Simulation summary

monoclinic Ti2Si2O7 in C2/m | r2SCAN+U | mean atomic volume: 11.1 Å^3/atom